[r²SCAN] NpO2(IO3) in Pna21: electron density of states mass = 13 m_e, effective density of conduction states at 300 K = 1.1e+21 per cm³, distance to the next conduction band of its spin = 0.00 eV, distance to the conduction bottom of the other spin = 0.26 eV, hole density of states mass = 31 m_e, effective density of valence states at 300 K = 4.3e+21 per cm³